Calculated properties

compound	functional	remark	result
amorphous Y2O3 (a-Y2O3)	HSE06 on r2SCAN+rVV10 cells	a learned potential made the glass	computed E_gap with localized tail states counted 5.28 eV
amorphous In-Sb-O (In:Sb = 5:1)	DD-PBE0	a learned potential made the glass; not checked against measurements; larger cells give narrower gaps	computed band gap with tail states 2.73 eV
amorphous SnO2	r2SCAN	a learned potential made the glass; not checked against measurements; this method's gaps are too narrow, to judge by measurements on In-Ga-Zn oxides; larger cells give narrower gaps	computed band gap with tail states 1.02 eV
amorphous In-Zn-O (In:Zn = 1:1)	HISS	a learned potential made the glass; larger cells give narrower gaps	computed band gap with tail states 2.86 eV